r2SCAN meta-GGA gives PbCdSn2Te4 [P2/m, no. 10] a shortest distance from Te to its first shell of neighbours of 3.110 Å and a longest distance from Te to its first shell of neighbours of 3.229 Å.

DFT (PBEsol) predicts that AuGeTe4 [C2/m, no. 12] has a shortest distance from Te to its first shell of neighbours of 2.775 Å and a longest distance from Te to its first shell of neighbours of 3.249 Å.

r²SCAN+D3(BJ) gives WSeTe [C2/m] a shortest distance from Te to its first shell of neighbours of 2.822 Å and a longest distance from Te to its first shell of neighbours of 2.832 Å.

r2SCAN meta-GGA gives Li2CdSiSe2STe [Cm, no. 8] a shortest distance from Te to its first shell of neighbours of 2.515 Å and a longest distance from Te to its first shell of neighbours of 2.826 Å.

r²SCAN+D3(BJ) gives ZrTiTe4 [P2/m] a shortest distance from Te to its first shell of neighbours of 2.786 Å and a longest distance from Te to its first shell of neighbours of 2.880 Å.

HSE06 hybrid DFT predicts that TeSe3O [P1, no. 1] (+1% biaxial strain in the (010) plane) (remark: doubtful: two programs disagree under PBEsol) has a shortest distance from Te to its first shell of neighbours of 1.824 Å and a longest distance from Te to its first shell of neighbours of 2.671 Å.

r²SCAN+rVV10 predicts that GeSbTe3 [P2_1/m, no. 11] has a shortest distance from Te to its first shell of neighbours of 2.759 Å and a longest distance from Te to its first shell of neighbours of 3.130 Å.

r²SCAN+rVV10 gives Sn2PbGeSe2Te2 [Pm, no. 6] a shortest distance from Te to its first shell of neighbours of 2.716 Å and a longest distance from Te to its first shell of neighbours of 3.664 Å.

r²SCAN+D3(BJ) predicts that monoclinic GaTe [C2/m, no. 12] has a shortest distance from Te to its first shell of neighbours of 2.642 Å and a longest distance from Te to its first shell of neighbours of 2.687 Å.

HSE06 hybrid DFT predicts that ordered PbSe0.8Te0.2 [C2/m, no. 12] has a shortest distance from Te to its first shell of neighbours of 3.198 Å and a longest distance from Te to its first shell of neighbours of 3.218 Å.

r2SCAN meta-GGA gives Ag2HgGeS2Te2 [C2, no. 5] a shortest distance from Te to its first shell of neighbours of 2.619 Å and a longest distance from Te to its first shell of neighbours of 2.831 Å.